First-principles data

Task: estimate the PBEsol+DMFT result for Ti4Cu2O (titanium copper oxide) in Fd-3m.
Answer: long-time d-shell moment in the paramagnet (maximum over sites) 0.422 μ_B and highest instantaneous on-site magnetic moment of the d electrons 1.688 μ_B